DFT results

We ran DFT-r2SCAN on Sb3AsP12 (R3m) and found that its calculated energy band gap is 0.0 eV.
We ran PET-OMat-S (machine-learned potential) on AgCo₃Ti₈ (P4/mmm) and found that its mean atomic volume is 15 Å³/atom.
We ran DFT-r2SCAN on ZrSnO₃ (P4mm) (uniaxial [110] strain of -1%) and found that its electron band mass is 0.33 m_0.
We ran r2SCAN+SOC on Ca₂Cs₂H₂Cl₃F (Cmcm) (remark: doubtful) and found that its m_h* (harmonic average over directions) is 1.679 m_0.
When Nb₂GaAlO₈ (Cm) is calculated with DFT-PBEsol, the ΔH_f is -2.7 eV per atom.
We ran PET-OMat-S (machine-learned potential) on RuAl2 (I4/mmm) (-0.75% biaxial strain in the (100) plane) and found that its strain energy is 1.378 meV per atom and its average in-plane stress (tensile positive) is -2.141 GPa.
When PtSn₂TaSe₈ (P3m1) is calculated with DFT-HSE06, the density of states within about 0.4 eV of the Fermi energy is 0.155 states/eV per atom.
When Ta2NbMo3 (P4/mmm) is calculated with DFT-PBEsol, the density of states within about 0.4 eV of the Fermi energy is 0.730 states/eV per atom.
When SnSr₂Te₃ (P-3m1) is calculated with GW (G₀W₀@r2SCAN), the calculated energy band gap is 2.1 eV.
We ran PET-OMat-S (machine-learned potential) on GaIn₄P₂Sb₃ (C2) and found that its Voigt–Reuss–Hill shear modulus is 22.92 GPa, its Young's modulus (Voigt–Reuss–Hill average) is 60.34 GPa, its Poisson's ratio from the Hill-averaged bulk and shear moduli is 0.317, its polycrystalline P-wave velocity is 3.636 km s⁻¹, its transverse elastic wave velocity in the polycrystal is 1.884 km s⁻¹ and its Debye temperature from elastic wave velocities is 215.9 K.
When Ni₁₂Fe₃Mn (P4/mmm) (uniaxial [110] strain of +0.5%) is calculated with CHGNet 0.3.0 (machine-learned potential), the strain energy is 0.101 meV per atom and the uniaxial stress (+ tensile, − compressive) is 0.555 GPa.
When CoCu₂S₃ (Pmmn) is calculated with DFT-PBEsol, the density of states within about 0.4 eV of the Fermi energy is 0.665 states/eV per atom.
When an isolated sheet of Pb₅CdO₆ is calculated with r2SCAN+rVV10, the calculated energy band gap is 2.6 eV.
When GaAlPAs (Pmm2) is calculated with DFT-PBEsol, the cell length a is 3.932 Å, the length of lattice vector b is 3.935 Å, the lattice constant c is 5.560 Å, the calculated density is 3.910 g/cc, the nearest-neighbor distance averaged over all atoms is 2.394 Å and the shortest As–neighbor distance in the first coordination shell is 2.437 Å.
When AuAg (P4/nmm) is calculated with SCAN+rVV10, the density of states within about 0.2 eV of the Fermi energy is 0.266 states/eV per atom and the total energy with respect to the P21/m structure is 47.39 meV per atom.
We ran DFT (LDA) on Cd₂Co₃ (P4/mmm) and found that its density of states within about 0.2 eV of the Fermi energy is 1.819 states/eV per atom, its electron spin polarization in an energy window around E_F is -79.12 % and its max. atomic spin moment m_s is 1.769 μB.
When Al₅Pt₂Ta (I4/mmm) is calculated with AM05, the density of states within about 0.2 eV of the Fermi energy is 0.308 states/eV per atom.
We ran PET-OMat-S (machine-learned potential) on PbCoIrMn (F-43m) and found that its polycrystalline P-wave velocity is 3.892 km s⁻¹, its transverse elastic wave velocity in the polycrystal is 1.863 km s⁻¹ and its Debye temperature from elastic wave velocities is 249.1 K.
When alpha-PbO2-type SnO₂ (Pbcn) (uniaxial [001] strain of -1.2%) is calculated with SevenNet-l3i5 (machine-learned potential), the strain energy is 1.144 meV per atom and the uniaxial stress (+ tensile, − compressive) is -2.460 GPa.
We ran GFN1-xTB (tight binding) on 3R-MoS2 (R3m) (+6.75% shear strain between [11-20] and [0001]) (remark: doubtful: it relaxed to a cell whose proportions differ from the given one's by over 8%) and found that its calculated smallest direct gap is 1.371 eV.
We ran DFT-PBEsol on Co₅V₄Nb (P4/mmm) (keeping the NbV₄Rh₅ lattice) and found that its density of states within about 0.2 eV of the Fermi energy is 1.385 states/eV per atom.
When GaB₂NSb₂ (P3m1) is calculated with DFT-PBEsol, the density of states within about 0.2 eV of the Fermi energy is 0.087 states/eV per atom, the Voigt–Reuss–Hill shear modulus is 67.82 GPa, the Young's modulus (Voigt–Reuss–Hill average) is 166.9 GPa, the elastic tensor component C11 is 203.9 GPa, the elastic tensor component C12 is 61.68 GPa and the elastic tensor component C13 is 38.40 GPa.
We ran SevenNet-0 (machine-learned potential) on Ni₃PO₇ (R3m) (remark: not the ground state; doubtful: it relaxed to a cell whose proportions differ from the given one's by over 8%) and found that its lowest ω_opt(Γ) (< 0 if imaginary) is -98.56 cm^-1.
We ran DFT-PBEsol on RhCo7 (Fm-3m) (+3% biaxial strain in the (001) plane) and found that its total magnetic moment per atom is 1.6 μB/atom.